First-principles data

[RPBE//rev-vdW-DF2] reaction Pt(CH3)(cod)* → Pt(cod)* + CH3* on Si-terminated PtSi(011) (axes b < a < c), cod: 1,5-cyclooctadiene (remark: this method puts whole depositions too far uphill): reaction energy for separately adsorbed reactants and products = -1.76 eV
[rev-vdW-DF2] the reaction CH3C(CH2)CH3* → CH3C(CH)CH3* + H* on Si-terminated TaSi2(10-12) (remark: this method missed its lab check): barrier height from the adsorbed reactant to the transition state = 0.73 eV, Ea,app (from the gas-phase reactant) = -0.20 eV
[r2SCAN+rVV10] gadolinium- and scandium-doped Pca2_1 ZrO2 with the two dopants on 3.12% and 3.12% of the cation sites respectively and 1.56% of the O sites vacant for charge compensation, stress-free, one quasi-random Zr30GdScO63 cell: effective number of nearest neighbors of O = 3.4, mean bond length around O = 2.145 Å
[LAK on r2SCAN geometries] amorphous indium gallium zinc oxide with an atomic ratio of In:Ga:Zn = 2:2:1, O atom (bonded to 3 In and 1 Zn; 2.11 Å from the defect) at interstitial H (charge +1; as a hydroxyl; nearest metals In at 2.5 Å, In at 2.7 Å, In at 2.7 Å, In at 2.7 Å and Zn at 2.7 Å) (remark: such values missed their lab check; a learned potential made the glass; includes a lasting rearrangement of the glass): NQCC C_Q for ¹⁷O = -1.57 MHz